Simulation summary

According to HSE06-D3(BJ)//r²SCAN+rVV10, the etch step (*Si)2(*SiH)SiF + HF(g) + H2O(g) → (*Si)2SiF2 + *SiH2 + H2O(g) (HF breaking the Si-Si dimer bond, with H2O as the proton's relay; biaxially strained by -2%) on Si(100)-(2×1):H with one H per dimer atom (1.14 nm² slab model) (remark: r2SCAN+rVV10 missed its lab check on barriers) has an activation barrier relative to the adsorbed reactants of 1.13 eV, a transition-state energy relative to the separated reactants of 0.40 eV and an energy barrier for the back reaction from the adsorbed product complex of 1.91 eV.
At the HISS level, self-trapped holes (a peroxide at charge +2) in amorphous In-Ga oxide (In:Ga = 1:2) (on atoms within a few Å of an O site at the top of the valence band, originally bonded to Ga at 1.81 Å, Ga at 1.86 Å) (remark: a learned potential made the glass; not checked against measurements, and a related check on crystals missed; a single hole may be bound too weakly; one site in one model) shows a charge-state transition level (2+/+) under the CBM of 2.10 eV, a charge-state transition level (+/0) under the CBM of 2.45 eV, a charge-state transition level (2+/+) referenced to the VBM of 1.69 eV and a charge-state transition level (+/0) referenced to the VBM of 1.33 eV.
According to r2SCAN, nitrogen on the oxygen site complexed with magnesium on the hafnium site in monoclinic hafnium oxide (q = +2, 3-coordinate O site, point group C1) has a smallest bond length r(N–O) at the defect centre of 1.317 Å and a total spin moment m_spin of 1 μ_B.
At the r²SCAN ΔSCF on HSE06+D3(BJ) geometries level, the mean line of the regular W atoms inside the monolayer WS2 in a stack of a-HfO2 on monolayer WS2 (remark: one small model of the interface) shows a core-level W 4f7/2 binding energy (from the valence band maximum of monolayer WS2, calibrated to one measured line) of 31.62 eV.
According to PBEsol, polar orthorhombic (Pca21) ZrO2 with Mg on 3.12% of the cation sites and Nb on 6.25% of the cation sites (stress-free, one quasi-random Zr29Nb2MgO64 cell, single domain, axis 1 the long one and 3 along the polarization as counted from fluorite) (remark: not checked against measurements) has a d33 of -2.5 pm/V, a d31 of -3.3 pm/V, a d32 of -3.1 pm/V, a d15 of -3.6 pm/V, a d24 of 10.3 pm/V and a piezoelectric strain coefficient d33,f of a laterally clamped film, along c of -4.46 pm/V.
At the LAK on r²SCAN geometries level, an O atom (bonded to 2 Ga and 1 Zn; 2.94 Å from the defect) at an O vacancy (charge 0; the missing O was bonded to 2 Ga and 1 Zn; nearest metals Ga at 1.6 Å, Zn at 1.6 Å, Ga at 1.7 Å, Zn at 3.1 Å and In at 3.3 Å) in InGaZnO4 in the amorphous state (remark: such values missed their lab check; a learned potential made the glass) shows a ¹⁷O quadrupolar coupling constant C_Q of 4.98 MHz.
According to r²SCAN on HSE06 geometries, a silicon–carbon divacancy in 4H-silicon carbide (4H polytype, charge +1, spin 3/2, on the hexagonal site of C and the hexagonal site of Si, about C3v symmetry, nucleus: C with 4 Si at 1.88 to 1.89 Å, 2.91 Å from the atom with the most spin, mean of 3 alike) (remark: a state with opposed spins is lower; not HSE06's ground state) has a spin density integrated over the atom's Voronoi cell of 0.044 electrons.
At the r²SCAN+rVV10 level, the (010) surface of NiSi (indexed in Pnma with b as the shortest axis), initially clean, following adsorption of 10.6 bromine atoms per nm² (A = 1.13 nm² per surface cell) (remark: a rebuilt layer, which a real surface needn't reach; the starting surface has a lower form) shows a Φ of 5.05 eV and a work function change upon surface modification of 0.27 eV.
At the transition-state theory on r²SCAN+rVV10 level, one H2 molecule in low-density a-SiO2 (bottleneck of one cell, ring = 9 Si + 9 O, d(bottleneck center–nearest atom) = 2.32 Å in the unperturbed host, guest–host d_min = 2.15 Å for H···O) (remark: not checked against measurements; the glass is a bond-switching model; may be far too high, as there is hardly a barrier; uncertain by an order of magnitude or more; a real film may be far more permeable) shows a decadic logarithm of the gas permeability coefficient in mol·m⁻¹·s⁻¹·Pa⁻¹ for that cell at infinite dilution and 25 °C of -16.5, a decadic logarithm of the gas permeability coefficient in mol·m⁻¹·s⁻¹·Pa⁻¹ for that cell at infinite dilution and 200 °C of -15.0, a decadic logarithm of the gas permeability coefficient in mol·m⁻¹·s⁻¹·Pa⁻¹ for that cell at infinite dilution and 400 °C of -14.2 and a decadic logarithm of the gas permeability coefficient in mol·m⁻¹·s⁻¹·Pa⁻¹ for that cell at infinite dilution and 900 °C of -13.2.
At the r²SCAN+rVV10 level, the reaction Si-O + NH3 → Si-NH2 + H-O of one molecule with one Si-O bond in Si2N2O in the amorphous state (before reaction, with the molecule sitting by one 1.61 Å bond taken as typical, where the attacked silicon bonds to 1 O and 3 N and the departing oxygen bridges 2 Si at 163°) (remark: a learned potential made the glass; other bonds change too) shows an interatomic distance from the attacked Si center to the leaving-group O of 1.63 Å, a distance between the attacked Si and the N of the molecule of 3.61 Å, an interatomic distance between the reacting molecule's N and the migrating H of 1.03 Å and an O···H distance (leaving atom to transferred atom) of 3.65 Å.
According to r2SCAN, interstitial H next to interstitial N in wurtzite GaN in P63mc (charge 0, C1 symmetry, local vibrational mode: the 5th highest of 8) has a KE(defect N)/KE(mode) of 0.80, a KE(defect H)/KE(mode) of 0.04, a fraction of the mode's kinetic energy on a Ga atom 1.87 Å from the defect's N atom of 0.03, a fraction of the mode's kinetic energy on a Ga atom 1.86 Å from the defect's N atom of 0.03 and an inclination to the c axis of the motion of the nitrogen atom in the defect of 85 °.
At the CCSD(T)//PBE0-D3(BJ) level, the gas-phase reaction SbCl2(OSiMe3) → SbCl2 + OSiMe3 (remark: not checked against measurements) shows a bond-breaking enthalpy at 298 K of 382.7 kJ/mol.
According to vdW-DF2, adsorbed Si2Cl6 on clean RuAl(110) (coverage 1.00 × 10¹⁴ cm⁻², molecular state) (remark: the same calculation in r2SCAN+rVV10 missed its lab check; at best metastable, as a reacted form is lower in r2SCAN+rVV10) has an E_slab+ads − E_slab − E_ads,free of -0.63 eV.
According to r2SCAN, an O atom (neighbours Ga at 1.88 Å (which has 4 O), Ga at 1.95 Å (6 O), In at 2.08 Å (5 O); H at 2.21 Å; 2.21 Å from the defect) at an O vacancy holding two H (charge +1; as two H on metals; the missing O was bonded to 1 In and 3 Ga; nearest metals Ga at 2.1 Å, Ga at 2.3 Å, In at 2.3 Å, Ga at 2.9 Å and In at 3.6 Å) in indium gallium oxide (amorphous, 1 In per 5 Ga) (remark: a learned potential made the glass; the structure isn't a minimum in HSE06; this form is never the stable one in HSE06) has a contact hyperfine parameter for O-17 of -28.7 MHz, a principal ¹⁷O hyperfine coupling constant of smallest magnitude of -11.2 MHz, a principal ¹⁷O hyperfine coupling constant of intermediate magnitude of -11.8 MHz and a principal value of A(¹⁷O) with the largest magnitude of -63.2 MHz.
At the r2SCAN level, wurtzite-type AlN with lutetium substituted on 16.7% of the cation sites (zero stress, single Al40Lu8N48 SQS, homogeneous polarization switching via the nonpolar h-BN-like phase) (remark: not checked against measurements) shows a ΔE_sw (switching barrier) of 213.4 meV per formula unit, an E_reversed − E_initial (dopants fixed in place) of 2.9 meV per formula unit and a switched charge density along c divided by two (P_s) of 121.7 μC/cm2.
According to r²SCAN with semicore states, an O atom (bonded to 1 In, 1 Ga and 2 Zn at 1.89 to 2.14 Å) in amorphous mixed oxide of indium, gallium and zinc in the atomic proportions 2:1:1 (quenched sample no. 7, free of defects) (remark: such values missed their lab check; a learned potential made the glass) has a ¹⁷O quadrupolar coupling constant C_Q of 3.28 MHz.
According to r2SCAN, a gallium monovacancy complexed with tin on the gallium site in monoclinic gallium oxide (lowest-energy configuration for each charge state) (remark: not checked against measurements) has a relaxation volume for q = -2, E_F at the VBM of 7.8 Å3, a defect relaxation volume in charge state -2 at E_F = E_CBM of -6.6 Å3, a slope of defect formation energy vs. (001) biaxial tensile strain, charge state -2, Fermi level at VBM of -30 meV/% and a rate of change of formation energy with axial tensile strain, stress applied along [100] only, charge -2, electron chemical potential at the valence band maximum of -93 meV/%.
According to PBEsol ΔSCF on r²SCAN geometries, a hydrogen interstitial defect complexed with a hydrogen interstitial defect in cubic yttrium oxide in Ia-3 (charge 0, atom: Y with 6 O at 2.23 to 2.36 Å and 1 H at 2.36 Å, 2.4 Å from the defect) (remark: such values missed their lab check, which had only other elements) has an Y 3d binding energy shift with respect to the corresponding site in the pristine bulk of 0.09 eV and an Y 3d core-level binding energy shift relative to the average over Y sites in the perfect crystal of 0.07 eV.
According to B2GP-PLYP-D3(BJ)//ωB97X-D3(BJ), the gas-phase dissociative ionization e⁻ + Ni(CO)3(thf) → Ni(CO)2(thf) + CO⁺ + 2 e⁻ (thf: tetrahydrofuran) (remark: not checked against measurements) has an E_th (thermochemical, 0 K) of 15.40 eV.
According to ωB97X-D3(BJ), gaseous Rh(Me-amd)⁻ (quartet, anion of: (N,N'-dimethylacetamidinato)rhodium) (remark: a ground state's spin is unsure) has a distance between the central Rh atom and a coordinating N atom of 2.279 Å and an angle between two Rh–N bonds of 59 °.
At the r2SCAN level, an added fluorine atom in amorphous WSi2 (in one cell, at the highest saddle of the easiest endless path, with nearby atoms Si 1.70, W 2.15, Si 2.49 Å away, without zero-point energy) (remark: not checked against measurements; a most stable site has a host atom moved to another place, and a lower one may have been missed; an unconverged hop may be higher; for H in metallic glasses such barriers are mostly above the measured ones; a learned potential made the glass) shows a diffusion activation energy of 2.60 eV.
At the ωB97X-D3(BJ) level, gaseous Mo(CO)2(PF3) (name: dicarbonyl(trifluorophosphine)molybdenum) shows a distance between the central Mo atom and a coordinating C atom of 1.906 Å, a d(Mo–P) of 2.194 Å, an angle between two Mo–C bonds of 87 ° and an angle between the Mo–C and Mo–P bonds of 85 °.
At the rev-vdW-DF2//r²SCAN+rVV10 level, the reaction MoO2Cl2 → MoO2Cl2* (between the inhibitors) at a full inhibitor layer of trimethoxy(propyl)silane (bound by Si(nPr)(OMe)3 → SiC6H15O3* + ½ H2; 1.9 per nm²) on clean Ru(0001) (slab cell with a surface area of 1.57 nm²) (remark: not checked against measurements; the inhibitors move aside, over an unknown barrier; the top may be a constrained point on the way into the layer) shows a transition-state energy relative to the separated reactants of -0.13 eV.
At the rev-vdW-DF2 level, Ta((CH3)3CN)(NH2) adsorbed on N-terminated ε-TaN(10-11) shows a shortest Ta–N bond length between adsorbate and surface of 2.21 Å, a minimum Ta-Ta bond length between adsorbate and surface of 2.77 Å, a shortest N–Ta bond length between adsorbate and surface of 2.02 Å, a longest carbon-carbon bond length in the adsorbate of 1.54 Å, a maximum Ta-N bond length within the adsorbate of 2.17 Å and an intramolecular C–N bond length of the adsorbed species of 1.47 Å.
According to r2SCAN, polar orthorhombic (Pca21) ZrO2 with In on 6.25% of the cation sites and Nb on 6.25% of the cation sites (zero stress, single Zr28In2Nb2O64 SQS, single domain, axis 1 ∥ long axis, axis 3 ∥ P (fluorite reference)) (remark: not checked against measurements) has a stiffness coefficient C11 of 320 GPa, a stiffness coefficient C22 of 376 GPa, a stiffness coefficient C33 of 370 GPa, a stiffness coefficient C23 of 124 GPa, a stiffness coefficient C13 of 90 GPa and a stiffness coefficient C12 of 123 GPa.
According to r²SCAN-D4//ωB97X-D3(BJ), the electron-induced dipolar dissociation of gaseous GeClI into Cl⁻ and GeI⁺ (remark: not checked against measurements) has an E_th (thermochemical, 0 K) of 7.70 eV.
According to self-consistent HSE06 on r²SCAN+rVV10 geometries, a shorted capacitor of wurtzite ZnO (0001) between Au(111) electrodes (8 cation planes thick, fcc Au strained to fit the film, abrupt single-domain model) (remark: not checked against measurements; an electrode reconstructed; carriers spilled into the film in r2SCAN+rVV10, so barriers and fields reflect a pinned band edge, not the interface; a hybrid is unreliable in the metal) has an out-of-plane electric field in the film (negative when opposite to the polarization) of -3.9 MV/cm.
At the HSE06 (partly with r²SCAN force constants) + T-matrix and Boltzmann transport level, magnesium on the silicon site in β-silicon nitride in P63/m (charge q = 0, 2S = 2, n_def = 1×10²⁰ cm⁻³, direction-averaged) (remark: the same calculation in r2SCAN missed its lab check; leaves out scattering by the defect's spin or reorientation; this method makes the pure crystal's conductivity far too high; the force constants are rough) shows a lattice thermal conductivity at 300 K with a boundary scattering length of 20 nm of 15.9 W/m-K, a lattice thermal conductivity at 300 K with a boundary scattering length of 100 nm of 27.9 W/m-K and a lattice thermal conductivity at 300 K with a boundary scattering length of 1000 nm of 45.1 W/m-K.
At the r²SCAN+rVV10//rev-vdW-DF2 level, SiBr2Cl/t-MoSi2(112) (Si-terminated) (remark: the same calculation in rev-vdW-DF2 missed its lab check) shows a reaction energy of formation from gaseous HCl, SiH4, HBr and H2 of -3.72 eV.
At the r²SCAN-D4//ωB97X-D3(BJ) level, the gas-phase dissociative ionization e⁻ + TiCl2(OMe)2 → TiCl(OMe)2 + Cl⁺ + 2 e⁻ (remark: not checked against measurements) shows an E_th (thermochemical, 0 K) of 17.45 eV.
According to LC-ωPBE-D3(BJ)/SMD//B3LYP-D4 with no outer waters and a literature proton hydration energy, the aqueous equilibrium [PO3(OH)]²⁻ ⇌ [PO4]³⁻ + H⁺ (remark: the same calculation in ωB97M-V/SMD missed its lab check; the method's mean absolute error on like measurements is 4.1 log units) has an acid dissociation constant (pKa) at 25 °C of 23.7.
At the PBE0-D3(BJ)//ωB97X-D3(BJ) level, the gas-phase dissociative ionization e⁻ + TeH(NHMe) → TeH + NHMe⁺ (rearranged) + 2 e⁻ (remark: not checked against measurements) shows an E_th (thermochemical, 0 K) of 7.92 eV.